Calculated properties

Ag1 Cl4 Ga1 (P-42c) / r2SCAN+rVV10 / ab-plane hole mass: 6.0 mₑ / effective hole mass along the crystallographic c axis: 14 mₑ
C12H19NO2 (Cc) / r2SCAN+rVV10 / effective hole mass along the crystallographic c axis: 3.1 mₑ / mh* normal to the bc plane: 16 mₑ / hole mass along the b-axis: 48 mₑ
Pm2GeCl2 (R-3m) / r2SCAN+rVV10 / ab-plane hole mass: 0.69 mₑ / effective hole mass along the crystallographic c axis: 12 mₑ
Ra1 Te2 (I4/mcm) / r2SCAN+rVV10 / ab-plane hole mass: 0.34 mₑ / effective hole mass along the crystallographic c axis: 2.5 mₑ
Br1 Fe1 O1 (Pmmn) / r2SCAN+U+rVV10 / hole mass along the a-axis: 0.30 mₑ / effective hole mass along the crystallographic c axis: 3.9 mₑ
B3 Ba3 F1 O9 Zn2 (Pnma) / r²SCAN / hole mass along the b-axis: 13 mₑ / effective hole mass along the crystallographic c axis: 14 mₑ
BiGeF5 (P1) / r²SCAN / effective mass of holes at an angle of 15° to [111]: 3.4 mₑ / effective mass of holes at an angle of 13° to [1−11]: 5.0 mₑ / effective mass of holes at an angle of 20° to [10−1]: 15 mₑ
Ag1 Cl5 Co1 K1 (C2/c) / r2SCAN+U+rVV10 / effective mass of holes at 2° to the c-axis: 1.6 mₑ / hole mass along the b-axis: 17 mₑ / hole effective mass at 2° from the normal to the bc plane: 22 mₑ